Formula  Symmetry  System  Theory  Result
KNa3Ba4Mg4Ga4Se16  C2  -  r2SCAN meta-GGA  formation enthalpy -1.5 eV/atom
BaSF  P4/nmm  -  r²SCAN, for the best-conducting or the mean polarisation  photon energy for an interband contribution of 1 to the imaginary permittivity (light polarized along the best-conducting direction or polarization-averaged) 5.78 eV; energy of the lowest-lying plasmon mode for the most conducting or the mean polarization 3.20 eV
GaSeBr  No. 58  -  HSE06+D3  V/N 27 Å^3/atom
Y3C2Cl  No. 164  (0001) face  r2SCAN meta-GGA  valence band maximum below the vacuum level 4.0 eV